Compound  Symmetry  System  Method  Remark  Result
Mn3Cd3O8  C2/m  -  MACE-MPA-0 (machine-learned potential)  -  V/N 12.8 Å3/atom
orthorhombic Cl₂O₂W  Pmc2₁, orthorhombic  -2% uniaxial deformation along [100]  LDA  doubtful  hole eff. mass (directional harmonic avg.) 1.650 mₑ